r2SCAN+U predicts that NaCa2Mn2V3O12 (I41/acd) has a modulus of elasticity in shear of 47 GPa and an E-modulus of 123 GPa.

DFT-r2SCAN predicts that monoclinic Sc<sub>3</sub>Zr<sub>4</sub>N<sub>8</sub> (C2/m, #12) has a modulus of elasticity in shear of 146 GPa and an E-modulus of 353 GPa.